| formula | space group | method | average volume per atom [Å³ per atom] |
|---|---|---|---|
| Ni₃Sc | Pm3̄m, cubic | DFT (PBEsol) | 12.2 |